First-principles data

PET-MAD-S 1.6 (machine-learned potential) gives HfZrC2 (space group I41/amd) an E_form of -1.09 eV per atom.